Simulation summary

bare Mo(110) against amorphous Si<sub>3</sub>N<sub>4</sub> having 4.3 NH<sub>2</sub> and 4.3 NH sites per nm², initial uptake of tricarbonyl(cycloheptatriene)molybdenum after the inhibitor butanal (100 Pa; a layer with a one-molecule gap in each cell wherever it stays), under 10 Pa of precursor / transition-state theory on r²SCAN+rVV10 (no better than guessing on published processes) (remark: this method missed its lab check on sticking probabilities; first steps on ideal surfaces, not a film's selectivity; one patch of a glass that a learned potential made; the slab has a lower form; this approach missed its lab check on selectivity; uptake on Mo(110) is rough) / log10 of the uptake rate on Mo(110) over that on Si3N4 (150 °C): -17.5 / log10 of the uptake rate on Mo(110) over that on Si3N4 (250 °C): -14.7 / log10 of the uptake rate on Mo(110) over that on Si3N4 (350 °C): -12.7